DFT results

compound & symmetry & system & theory & density of states within about 0.4 eV of the Fermi level [states/eV per atom] & spin polarisation near the Fermi level [%] \\
\hline
tetragonal Hf$_2$FeIr$_2$CuGa$_2$ & #115 & Zr dopant on a Hf site, 25% Zr & LDA & 0.493 & 20.10 \\